First-principles data

PBE gives Si2GeC [P63mc, hexagonal] a density of 3.774 g/cm³, a mean distance to the nearest neighbour of 2.050 Å, a lattice constant a of 3.471 Å, a lattice constant c of 11.88 Å, a mean distance from C to its 4 nearest neighbours of 2.034 Å and a mean distance from Ge to its 4 nearest neighbours of 2.313 Å.
PBE gives Sr2HfZrO6 [I4/m] a density of 6.404 g/cm³, a mean distance to the nearest neighbour of 2.195 Å, a lattice constant a of 5.792 Å, a lattice constant c of 8.364 Å, a mean distance from Zr to its 6 nearest neighbours of 2.106 Å and a mean distance from Hf to its 6 nearest neighbours of 2.087 Å.
PBE gives LiAgS [I4/mmm, tetragonal] a density of 3.521 g/cm³, a mean distance to the nearest neighbour of 2.384 Å, a lattice constant a of 10.85 Å, a lattice constant c of 4.707 Å and a mean distance from S to its 6 nearest neighbours of 2.456 Å.
PBE predicts that Ti2CrMo3N6 [P-31m] has a density of 7.484 g/cm³, a mean distance to the nearest neighbour of 2.116 Å, a lattice constant a of 4.916 Å, a lattice constant c of 5.508 Å, a mean distance from Cr to its 6 nearest neighbours of 2.091 Å and a mean distance from Ti to its 6 nearest neighbours of 2.107 Å.